DFT results

According to HISS, a (101̄1)-oriented As2 S6 Sn3 surface (space group No. 147) (4.4 Å film) has a calculated smallest direct gap of 1.520 eV. At the HSE06 hybrid DFT level, the Sc_Ti defect in Al1 Ta1 Ti1 W1 (space group No. 216) (1 in 8) shows a mean density of states in a window of roughly ±0.4 eV centred on E_F of 0.287 states/eV per atom. According to WC, N1 P2 W3 (space group No. 155) has a calculated E_g of 0.00 eV. According to r2SCAN meta-GGA, BaCu2In (space group P63/mmc) has a unit cell dimension a of 4.522 Å, a c-axis lattice parameter of 11.38 Å, a theoretical density of 6.247 g/cm^3, an average distance from each atom to its closest neighbor of 2.768 Å and a minimum atomic pair distance r_min of 2.632 Å.